First-principles data

r²SCAN run on GaAlAs2 (P-4m2) with Mg on 12.5% of the Al sites (1.4×10²¹ cm⁻³), ordered alloy, periodic array of neutral dopants, at the undoped r2SCAN lattice, no spin-orbit coupling (remark: not checked against measurements) finished: Γ-valley offset from the conduction band edge in the undoped material = 0.074 eV, doping-induced change in the conduction valley offset E_Γ − E_c = -0.015 eV, E_C at 0.94 of ΓM minus E_CBM (undoped host) = 0.303 eV, doping-induced change in the energy of the electron valley at 0.94 along the Γ→M line above the conduction band edge = 0.022 eV
HSE06 on r²SCAN geometries run on GaAlAs2 (P-4m2) containing 1.4×10²¹ Be atoms/cm³ in place of 12.5% of the Ga atoms, ordered alloy phase, periodic dopants in the neutral charge state, undoped r2SCAN lattice vectors, spin-orbit effects omitted (remark: not checked against measurements) finished: Γ-valley offset from the conduction band edge in the undoped material = 0.049 eV, doping-induced change in the conduction valley offset E_Γ − E_c = -0.016 eV, E_C at 0.94 of ΓM minus E_CBM (undoped host) = 0.254 eV, doping-induced change in the energy of the electron valley at 0.94 along the Γ→M line above the conduction band edge = -0.053 eV
r²SCAN run on P-4m2 GaAlAs2 with 6.8×10²⁰ Te atoms/cm³ occupying 3.12% of the As positions, ordered alloy phase, periodic dopants in the neutral charge state, undoped r2SCAN lattice vectors, spin-orbit effects omitted (remark: not checked against measurements) finished: Γ-valley offset from the conduction band edge in the undoped material = 0.074 eV, doping-induced change in the conduction valley offset E_Γ − E_c = 0.002 eV, E_C at 0.94 of ΓM minus E_CBM (undoped host) = 0.304 eV, doping-induced change in the energy of the electron valley at 0.94 along the Γ→M line above the conduction band edge = -0.019 eV
TASK on r²SCAN geometries run on Ge (Fd-3m) with O on 3.12% of the Ge sites (1.4×10²¹ cm⁻³), periodic array of neutral dopants, at the undoped r2SCAN lattice, site symmetry mm2, no spin-orbit coupling, conduction band edge taken at L (remark: not checked against measurements; the host is distorted throughout the cell; another form is close in energy, and other methods may prefer it; its carriers are neither clearly free nor bound) finished: Γ-valley offset from the conduction band edge in the undoped material = -0.077 eV, energy of the Δ valley (0.81 of the way from Γ to X) above the conduction band minimum in the undoped host = 0.439 eV